DFT results

Formula	System	Method	Remark	Substitution energy of As for Si (As referenced to gas-phase AsH3 minus 3/2 H2, Si to solid Si) [eV]	E_segr from a like site at 4.9 Å depth to this site (negative if exothermic) [eV]
As in place of one Si atom in the top plane of the Ni/Si-terminated NiSi(111) surface	axes b < a < c	BEEF-vdW on rescaled rev-vdW-DF2 geometries	the same calculation in rev-vdW-DF2 missed its lab check on pure metals	-1.29	-1.27